* In in place of one Ir atom 0.8 Å below the Si-terminated IrSi(011) surface, axes b < a < c, In relaxes off the site: RPBE on rescaled rev-vdW-DF2 geometries (remark: the same calculation in rev-vdW-DF2 missed its lab check on pure metals) substitution energy (In taken from gaseous InH3 minus 3/2 H2, Ir returned to solid Ir) -1.11 eV
* decomposition of chemisorbed or physisorbed IrF3 to surface-bound IrF2 and F on Al/Ir-terminated IrAl(110): harmonic transition-state theory on RPBE//rev-vdW-DF2 (remark: further bonds break past the saddle) log10 of the forward rate constant in s⁻¹ (200 °C) 9.0, log10 of the forward rate constant in s⁻¹ (300 °C) 9.9, log10 of the forward rate constant in s⁻¹ (400 °C) 10.5, log10 of the backward rate constant in s⁻¹ (300 °C, per site at unit coverages) 9.0
* bare Mo(110) versus amorphous SiO2 with 4.1 OH per nm², initial uptake of MoO2Cl2 after the inhibitor benzotriazole (100 Pa; a layer with a one-molecule gap in each cell wherever it stays), precursor at 10 Pa: transition-state theory on r2SCAN+rVV10 (no better than guessing on published processes) (remark: this method missed its lab check on sticking probabilities; first steps on ideal surfaces, not a film's selectivity; one patch of a glass that a learned potential made; the slab has a lower form; this approach missed its lab check on selectivity; uptake on Mo(110) may be too high; uptake on SiO2 may be too low) log10 of the uptake rate on Mo(110) over that on SiO2 (250 °C) 6.5, log10 of the uptake rate on Mo(110) over that on SiO2 (400 °C) 6.0
* gas-phase EI fragmentation SOF4 + e⁻ → [SOF3]⁺ + F + 2e⁻: B2GP-PLYP-D3(BJ)//ωB97X-D3(BJ) (remark: not checked against measurements) thermochemical threshold energy at 0 K 12.26 eV